- Sr5Pb4 (Pnma): r2SCAN net spin moment (with spin-orbit coupling) 0.15 μB per formula unit
- Ce3Th3O11 (Pm, monoclinic): r2SCAN+U net spin moment (with spin-orbit coupling) 1.97 μB per formula unit
- Ni8Zn2Sn (C2/m, monoclinic): r2SCAN net spin moment (with spin-orbit coupling) 2.04 μB per formula unit
- AcAlIO6 (P312, trigonal): r2SCAN net spin moment (with spin-orbit coupling) 0.97 μB per formula unit
- PaPtBe (P63/mmc, hexagonal): r2SCAN net spin moment (with spin-orbit coupling) 0.00 μB per formula unit
- CaCo6Sb4 (P-6m2, hexagonal): r2SCAN net spin moment (with spin-orbit coupling) 6.54 μB per formula unit
- La5Sn3Se (P63/mcm, hexagonal): r2SCAN net spin moment (with spin-orbit coupling) 0.99 μB per formula unit
- Hf5Zr3N2 (Ibam, orthorhombic): r2SCAN net spin moment (with spin-orbit coupling) 0.48 μB per formula unit
- La6RhTe2 (P-62m, hexagonal): r2SCAN+rVV10 net spin moment (with spin-orbit coupling) 1.11 μB per formula unit
- HfV4Mo (F-43m, cubic): r2SCAN net spin moment (with spin-orbit coupling) 0.61 μB per formula unit
- UCo4B (P6/mmm, hexagonal): r2SCAN net spin moment (with spin-orbit coupling) 1.62 μB per formula unit
- Ti3SbTe3 (P63/m, hexagonal): r2SCAN+rVV10 net spin moment (with spin-orbit coupling) 0.97 μB per formula unit
- Sc6PtCu2 (Immm): r2SCAN net spin moment (with spin-orbit coupling) 0.46 μB per formula unit
- CaLa3Ir (C2, monoclinic): r2SCAN net spin moment (with spin-orbit coupling) 0.37 μB per formula unit
- W3Co3N (Fd-3m): r2SCAN net spin moment (with spin-orbit coupling) 5.39 μB per formula unit
- Sc5Mg4Au (P4/mmm, tetragonal): r2SCAN net spin moment (with spin-orbit coupling) 0.36 μB per formula unit
- La5Sn2O12 (C2/m): r2SCAN net spin moment (with spin-orbit coupling) 0.98 μB per formula unit
- NiPt2 (Pm, monoclinic): r2SCAN net spin moment (with spin-orbit coupling) 1.46 μB per formula unit
- PbFe3O(PO4)3 (P21/m): r2SCAN+U net spin moment (with spin-orbit coupling) 5.00 μB per formula unit
- Fr6At2Br3 (C2/m, monoclinic): r2SCAN+rVV10 net spin moment (with spin-orbit coupling) 0.94 μB per formula unit
- Ni15ZnSn4 (P4/mmm): r2SCAN net spin moment (with spin-orbit coupling) 2.41 μB per formula unit
- La6ZnSn2 (P-62m, hexagonal): r2SCAN net spin moment (with spin-orbit coupling) 2.16 μB per formula unit
- Ti3Te4 (C2/m): r2SCAN+rVV10 net spin moment (with spin-orbit coupling) 0.67 μB per formula unit
- KHg2F7 (Cmmm, orthorhombic): r2SCAN net spin moment (with spin-orbit coupling) 0.99 μB per formula unit